Simulation summary

Within DFT (r2SCAN), Ti6Ir7Al16 (space group Fm-3m) is found to have a DOS(E_F) of 0.57 per eV per atom.
Sc₂AuSi (space group Amm2) was studied in DFT (r2SCAN), where its DOS(E_F) equals 0.32 per eV per atom.
Within DFT (r2SCAN), Y2Ge2Bi (space group P4/mbm) is found to have a DOS(E_F) of 0.48 per eV per atom.
La₂ScNi₂ (space group P4/mbm) was studied in DFT (r2SCAN), where its DOS(E_F) equals 1.02 per eV per atom.
Ca₄Ni₂RuC₅ (space group C2/m) was studied in DFT (r2SCAN), where its DOS(E_F) equals 0.39 per eV per atom.
TiRhCuIn (space group F-43m) was studied in DFT (r2SCAN), where its DOS(E_F) equals 0.78 per eV per atom.
LiTi₃N₄ (space group Cmmm) was studied in DFT (r2SCAN), where its DOS(E_F) equals 0.18 per eV per atom.
BaNi₄Ga₂ (space group P4₂/mnm) was studied in DFT (r2SCAN), where its DOS(E_F) equals 0.48 per eV per atom.
Within DFT (r2SCAN), MgPd₂Ga₅ (space group Immm) is found to have a DOS(E_F) of 0.31 per eV per atom.
YIn2 (space group P6/mmm) was studied in DFT (r2SCAN), where its DOS(E_F) equals 0.45 per eV per atom.
Sr₂MnPt₂ (space group Immm) was studied in DFT (r2SCAN), where its DOS(E_F) equals 0.47 per eV per atom.
Mg₂Pd₃Sn₃ (space group P6₃/mcm) was studied in DFT (r2SCAN), where its DOS(E_F) equals 0.36 per eV per atom.
Within DFT (r2SCAN), Ca₂ZnBiN (space group P4/mmm) is found to have a DOS(E_F) of 0.11 per eV per atom.
EuAu₃In₃ (space group Pmmn) was studied in DFT (r2SCAN), where its DOS(E_F) equals 0.41 per eV per atom.
Within DFT (r2SCAN), RbFeZrS₃ (space group Cmcm) is found to have a DOS(E_F) of 0.23 per eV per atom.
Pt₆Cu₅Au (space group Immm) was studied in DFT (r2SCAN), where its DOS(E_F) equals 0.82 per eV per atom.
La₆CBi₂N (space group Fm3̄m) was studied in r2SCAN+rVV10, where its DOS(E_F) equals 0.74 per eV per atom.
CuAu3Ga2 (space group Pmmn) was studied in DFT (r2SCAN), where its DOS(E_F) equals 0.32 per eV per atom.
Within DFT (r2SCAN), Sc2WRu3 (space group P-3m1) is found to have a DOS(E_F) of 0.22 per eV per atom.
Ca₁₃Pt₂ (space group P1̄) was studied in DFT (r2SCAN), where its DOS(E_F) equals 0.87 per eV per atom.
La4Bi2SbN2 (space group C2/m) was studied in r2SCAN+rVV10, where its DOS(E_F) equals 0.14 per eV per atom.
Within DFT (r2SCAN), KPt2Pb2 (space group C2/m) is found to have a DOS(E_F) of 0.51 per eV per atom.
Within r2SCAN+rVV10, BiMoS (space group C2/m) is found to have a DOS(E_F) of 0.25 per eV per atom.
ordered ScMg₀.₅Zn₁.₅ (space group P3̄m1) was studied in DFT (r2SCAN), where its DOS(E_F) equals 0.57 per eV per atom.
TiNb₃ (space group P4/mmm) was studied in DFT (r2SCAN), where its DOS(E_F) equals 1.31 per eV per atom.
CaNiGe2Si (space group I4mm) was studied in DFT (r2SCAN), where its DOS(E_F) equals 0.32 per eV per atom.
Within DFT (r2SCAN), Zr₂Ni₂Sn (space group P4/mbm) is found to have a DOS(E_F) of 0.46 per eV per atom.
Within DFT (r2SCAN), PdPt2Zn8 (space group Immm) is found to have a DOS(E_F) of 0.26 per eV per atom.
Within DFT (r2SCAN), Sc₂Rh₁₂Si₇ (space group P3̄) is found to have a DOS(E_F) of 0.29 per eV per atom.
Within DFT (r2SCAN), NaAu₄Ga₂ (space group P2₁/c) is found to have a DOS(E_F) of 0.20 per eV per atom.
Within DFT (r2SCAN), SrMg₂Ag₄Zn (space group R3̄m) is found to have a DOS(E_F) of 0.34 per eV per atom.
CoSnSb (space group Pmn21) was studied in DFT (r2SCAN), where its DOS(E_F) equals 0.46 per eV per atom.